Simulation summary

formula & symmetry & system & method & result \\
\hline
Hf3Al2B4 & R32 & -0.8% uniaxial strain along [1-100] & HISS & density of states N(E) averaged over approximately EF ± 0.2 eV 0.105 states/eV per atom; E_strain 0.815 meV/atom; uniaxial normal stress (compression negative) -2.702 GPa \\
Cs2K2Cd4AsP3 & Cm & - & PET-MAD-S 1.6 (machine-learned potential) & mean atomic volume 30.7 Å3/atom \\